4H-SiC, gold atom occupying a silicon lattice site, lowest-energy configuration for each charge state
functional: HSE06
remark: not checked against measurements
(−1/0) thermodynamic transition level above the valence band edge: 1.54 eV
pressure coefficient of the (0/-1) transition level relative to the valence band maximum: 3 meV/GPa
∂(E<sub>CBM</sub> − ε(0/-1))/∂P: -1 meV/GPa

beta-Si<sub>3</sub>N<sub>4</sub>, silicon on the nitrogen site complexed with a missing nitrogen atom, at N sites with 3 Si neighbors (average 1.73 Å) and 3 Si neighbors (average 1.74 Å), spin moment 1 μB in the +1 charge state and 0 μB in the 0 charge state, with the +1 charge state in a metastable structure
functional: HISS
remark: this method missed its lab check
(0/+1) thermodynamic transition level above the valence band edge: 1.95 eV
(0/+1) thermodynamic transition level below the conduction band edge: 4.68 eV

monoclinic HfO<sub>2</sub> in P2<sub>1</sub>/c, monoclinic, interstitial tungsten
functional: HSE06
remark: a lower state may be missing; spin-orbit coupling matters here, and is left out; less sure for a partly filled d or f shell; the host's gap may be too narrow; this method missed its lab check
(+1/+2) thermodynamic transition level above the valence band edge: 3.85 eV
(+1/+2) thermodynamic transition level below the conduction band edge: 1.83 eV
(0/+1) thermodynamic transition level above the valence band edge: 4.44 eV
(0/+1) thermodynamic transition level below the conduction band edge: 1.24 eV

Y substitutional at the Te site of freestanding single-layer 2H-MoTe<sub>2</sub>
functional: r²SCAN+rVV10
remark: such values missed their lab check
(0/+1) thermodynamic transition level above the valence band edge: 0.22 eV
(0/+1) thermodynamic transition level below the conduction band edge: 0.95 eV
CTL (+1/0) w.r.t. vacuum: -4.85 eV
(−1/0) thermodynamic transition level above the valence band edge: 0.95 eV
(−1/0) thermodynamic transition level below the conduction band edge: 0.23 eV
CTL (0/-1) w.r.t. vacuum: -4.13 eV

bromellite (BeO), interstitial nickel
functional: G₀W₀@r²SCAN + r²SCAN relaxation energies
remark: a lower state may be missing; less sure for a partly filled d or f shell; a charge may not be stable; the host's gap may be too narrow; a doubtful quasiparticle; not converged with the cell's size; not checked against measurements
(−1/0) thermodynamic transition level above the valence band edge: 9.32 eV

alpha-Al<sub>2</sub>O<sub>3</sub>, phosphorus atom occupying an oxygen lattice site, total magnetic moment 0 μB for q = +1 and 1 μB for q = 0
functional: HSE06
(0/+1) thermodynamic transition level above the valence band edge: 3.67 eV
(0/+1) thermodynamic transition level below the conduction band edge: 4.44 eV

cubic CaF<sub>2</sub>, silicon atom occupying a fluorine lattice site
functional: DD-RSH-CAM
remark: an unsure finite-size correction; the host's gap may be too wide
(+3/+5) thermodynamic transition level above the valence band edge: 7.75 eV
(+3/+5) thermodynamic transition level below the conduction band edge: 5.59 eV

2H-MoS2 in P63/mmc, B on S's site
functional: r²SCAN+rVV10 with HSE06 band edges + a hydrogenic model with r²SCAN's band mass
(−1/0) thermodynamic transition level above the valence band edge: 0.09 eV
(−1/0) thermodynamic transition level below the conduction band edge: 1.39 eV